Calculated properties

cubic ThRuTe in F4̄3m; r2SCAN meta-GGA; static relative permittivity 40
Na3AgBr4 in Pm-3m; r2SCAN meta-GGA; static relative permittivity 8
rhombohedral RhBO₃ in R3̄c; r2SCAN meta-GGA; static relative permittivity 8
LiTaF6 in R-3; r2SCAN meta-GGA; static relative permittivity 6
orthorhombic KGeI₃ in Pna2₁; r²SCAN+rVV10; static relative permittivity 12
RbNaMg2F6 in Pmc21; r2SCAN meta-GGA; static relative permittivity 10
monoclinic Sb₂S₃ in P2₁/m; r²SCAN+rVV10; static relative permittivity 82 [expt.: Sb2S3 (Pnma): static permittivity 180 (along c)]
orthorhombic TlCuHfS₃ in Cmcm; r²SCAN+rVV10; static relative permittivity 32
CdGaSbS in R3m; r²SCAN+rVV10; static relative permittivity 12
ZnSb2 in P43212; r²SCAN+rVV10; static relative permittivity 26
orthorhombic Sc(CN₂)F in Pmmm; HSE06 hybrid DFT; static relative permittivity 11
hexagonal LuBO₃ in P6₃22; r2SCAN meta-GGA; static relative permittivity 10
rhombohedral Tl₃SbS₃ in R3m; r²SCAN+rVV10; static relative permittivity 22
CsBi3S5 in Pnma; r²SCAN+rVV10; static relative permittivity 35
AgGeBr3 in R3c; r²SCAN+rVV10; static relative permittivity 19
rhombohedral Ca₂Mg₂ZrN₄ in R3̄m; DFT (PBEsol); static relative permittivity 72